Computed values

crystal, symmetry, system, method, remark, result
2H-MoTe2, P63/mmc, As on Mo's site, r2SCAN+rVV10 with HSE06 band edges, this method missed its lab check, most positive stable charge 1 e
cristobalite-like GeSe2, I-42d, carbon substitutional on germanium, HSE06, a further charge may be stable, most positive stable charge 0.00 e
CuAu-ordered Ga0.5Al0.5As, P-4m2, "gold substitutional on aluminum, alloy with an ordered atomic arrangement", r2SCAN with HSE06 band edges, a further charge may be stable, most positive stable charge 0.00 e; lower end of the stable charge-state range -2 e
ZnSe, -, bromine substitutional on selenium, HSE06, this method missed its lab check, most positive stable charge 1 e; lower end of the stable charge-state range 0.00 e
α-Al2O3, R-3c, La on Al's site, HSE06, -, most positive stable charge 2 e; lower end of the stable charge-state range 0.00 e
tetragonal BaTiO3, P4mm, Ta on Ti's site, DD-RSH-CAM, the perfect host is probably unstable at 0 K; a further charge may be stable; this method missed its lab check, most positive stable charge 1 e; lower end of the stable charge-state range 0.00 e
c-In2O3, -, "lead substitutional on indium, 24d site, 6-fold O coordination, mean distance 2.19 Å", r2SCAN with HSE06 band edges, a further charge may be stable; this method missed its lab check, most positive stable charge 1 e; lower end of the stable charge-state range 0.00 e
zincblende Ge0.5Si0.5, F-43m, nickel substitutional on germanium, HSE06, a further charge may be stable; this method missed its lab check, most positive stable charge 0.00 e
diamond (C), -, molybdenum at a substitutional site, DD-RSH-CAM, a charge may not be stable, most positive stable charge 2 e
4H-SiC, -, interstitial titanium atom, DD-RSH-CAM, a lower state may be missing; this method missed its lab check, most positive stable charge 4 e
YAG (Y3Al5O12), -, molybdenum substitutional on yttrium, DD-RSH-CAM, -, most positive stable charge 3 e; lower end of the stable charge-state range -1 e
Ge, -, copper at a substitutional site, DD-RSH-CAM, a further charge may be stable; this method missed its lab check, most positive stable charge 0.00 e
YAl3N4, Cm, "Sb on Al's site, an ordered alloy, on the 2a site with 4 N neighbours at a mean 1.96 Å", r2SCAN with HSE06 band edges, a further charge may be stable, most positive stable charge 2 e; lower end of the stable charge-state range -2 e
monoclinic ZrO2, P21/c, Pt on Zr's site, HSE06, a charge may not be stable; the carriers may be the host's own, most positive stable charge 2 e
rhombohedral Sb2Te3, R-3m, "Si on Te's site, on the 3a site with 6 Sb neighbours at a mean 3.17 Å", HSE06, a further charge may be stable; this method missed its lab check, most positive stable charge 0.00 e; lower end of the stable charge-state range -2 e
B-Ta2O5, -, interstitial iron atom, r2SCAN with HSE06 band edges, a lower state may be missing; a further charge may be stable, most positive stable charge 5 e; lower end of the stable charge-state range 0.00 e
InN, -, chromium substitutional on indium, DD-RSH-CAM, a further charge may be stable; this method missed its lab check, most positive stable charge 1 e; lower end of the stable charge-state range 0.00 e
monoclinic ordered Sc0.125Al0.875N, Cm, "carbon substitutional on scandium, alloy with an ordered atomic arrangement", r2SCAN with HSE06 band edges, this method missed its lab check, most positive stable charge 1 e; lower end of the stable charge-state range -1 e
zinc-blende GaP, F-43m, interstitial Ta, DD-RSH-CAM, a lower state may be missing; a further charge may be stable; this method missed its lab check, most positive stable charge 2 e; lower end of the stable charge-state range -1 e
cubic ordered In0.75Al0.25As, P-43m, "tin substitutional on indium, alloy with an ordered atomic arrangement", DD-RSH-CAM, this method missed its lab check, most positive stable charge 1 e; lower end of the stable charge-state range 0.00 e
tetragonal PbTiO3, P4mm, interstitial Ru, DD-RSH-CAM, a lower state may be missing; a further charge may be stable; this method missed its lab check, most positive stable charge 4 e; lower end of the stable charge-state range 0.00 e
tungstenite (WS2), P63/mmc, titanium substitutional on tungsten, DD-RSH-CAM, this method missed its lab check, most positive stable charge 0.00 e; lower end of the stable charge-state range -2 e
2H-MoS2, -, sodium substitutional on molybdenum, HSE06, -, most positive stable charge 0.00 e
monoclinic As2Se3, -, interstitial phosphorus atom, r2SCAN+rVV10 with HSE06 band edges, a lower state may be missing; a further charge may be stable, most positive stable charge 3 e
cubic Dy2O3, -, carbon substitutional on oxygen, HSE06, a further charge may be stable, most positive stable charge 4 e; lower end of the stable charge-state range -2 e
rutile MgF2, P42/mnm, boron substitutional on magnesium, DD-RSH-CAM, a further charge may be stable; this method missed its lab check, most positive stable charge 1 e; lower end of the stable charge-state range -1 e
monoclinic B4C, Cm, interstitial cobalt atom, r2SCAN with HSE06 band edges, a lower state may be missing, most positive stable charge 2 e; lower end of the stable charge-state range -1 e
sinoite (Si2ON2), -, phosphorus substitutional on nitrogen, r2SCAN with HSE06 band edges, a further charge may be stable, most positive stable charge 1 e; lower end of the stable charge-state range -2 e
MgAl2O4 spinel, -, germanium substitutional on magnesium, HSE06, a further charge may be stable, most positive stable charge 2 e; lower end of the stable charge-state range 0.00 e
FeSi-type RuSi, P213, Se on Si's site, HSE06, a further charge may be stable; this method missed its lab check, most positive stable charge 2 e; lower end of the stable charge-state range 0.00 e
cubic Sc2O3, Ia-3, "Cu on Sc's site, on the 8a site with 6 O neighbours at a mean 2.12 Å", r2SCAN with HSE06 band edges, the carriers may be the host's own; a charge may not be stable; this method missed its lab check, most positive stable charge 2 e
AlN, -, lanthanum substitutional on aluminum, DD-RSH-CAM, -, most positive stable charge 2 e; lower end of the stable charge-state range 0.00 e